DFT results

Crystal & Space group & Functional & Remark & Highest-frequency Γ mode without LO–TO splitting [cm⁻¹] \\
\hline
trigonal CdZn2O3 & P3m1 & HSE06 & without LO-TO splitting & 584 \\